First-principles data

[RPBE on r2SCAN geometries] MoP (molybdenum phosphide) (space group P-6m2), Cr dissolved, chemical-potential range limited by precipitation of the pure elements or by vacancies forming spontaneously, without other compounds as competing phases (remark: the same calculation in r2SCAN missed its lab check): equilibrium activation energy for diffusion by the Mo vacancy mechanism, relative to its most stable site (Mo-rich limit) = 5.84 eV, equilibrium activation energy Q for diffusion via Mo vacancies in the P-rich limit, measured from its lowest-energy site = 4.58 eV
[PBEsol] hydrogen at the symmetric [-111] tilt boundary Σ7 (321) of fcc iridium, number of solute atoms per unit GB area = 1.21 nm⁻² (remark: the same calculation in r2SCAN missed its lab check): most negative segregation energy among the sites, from the most stable site in bulk Ir (negative = attractive) = -0.71 eV